Computed values

Compound; Space group; Case; Theory; Result
Pu2TeCl2; R-3m; -; r²SCAN+rVV10; "layer strain when freed -0.3 %; layer spacing in the crystal 9.40 Å; shortest contact between layers 3.65 Å"
Al2CS; I-42d; Mg on Al's site; r²SCAN with HSE06 band edges; emission width at 300 K (electron capture at charge 0) 0.32 eV
schafarzikite-type NiSb2O4; -; nickel vacancy diffusion, ion charge: 2, path: the easiest that leads in all three directions; r²SCAN+U on a learned potential's paths; migration barrier in all three directions 4.46 eV
MgSnN2; I-42d; antisite tin on the nitrogen sublattice (Sn_N); r²SCAN with HSE06 band edges; "unpaired electrons (charge +3) 0.00; unpaired electrons (charge 0) 1"